coherently strained V on Rh(110), 2 ML coverage
functional: r2SCAN+rVV10
remark: the slab's magnetism may be an artefact
work function: 3.96 eV
shortest distance from the first layer to substrate Rh: 2.60 Å
Bader charge per atom of the first layer: 0.59 e
magnitude of the top layer's Hirshfeld spin moment per atom: 1.92 μB
top layer's d-band centre relative to the Fermi level: 0.77 eV